DFT results

| compound | symmetry | system | functional | remark | result |
|---|---|---|---|---|---|
| bismuth tantalate (BiTaO4) | Cm, monoclinic | - | r²SCAN+D3(BJ)-ATM | - | formation enthalpy -2.35 eV/atom |
| Pt5Mg | Cmmm, orthorhombic | +0.75% strain applied along the [100] axis | r2SCAN | - | mean density of states in a window of roughly ±0.2 eV centred on EF 0.738 states/eV per atom |
| LuLaPS | R3m, rhombohedral | - | SCAN | doubtful: it includes the strain energy of another functional's geometry | formation enthalpy -2.07 eV/atom |
| Co2Nb5Ta | I4/mmm, tetragonal | - | HSE06 | - | lowest q = 0 optical phonon frequency ν_opt (minus sign if imaginary) -44.46 1/cm |
| KLi2F3 | I4/mmm | - | PBEsol | - | lowest q = 0 optical phonon frequency ν_opt (minus sign if imaginary) 87.47 1/cm; direction-averaged optical dielectric constant 2.075; directionally averaged long-wavelength refractive index 1.440; signed birefringence (nε − nω) 0.001 |
| α-KrF2 | I4/mmm | at 8 GPa | SevenNet-0+D3(BJ) (machine-learned potential) | without LO-TO splitting | maximum zone-center phonon frequency (no LO-TO splitting) 487 1/cm |
| AlGaN2 | P3m1, trigonal | - | LC-ωPBE | - | theoretical VBM–CBM gap 9.65 eV |
| CuRhIr2 | Pmm2, orthorhombic | - | r²SCAN+SOC | - | volume 13.5 Å³/atom |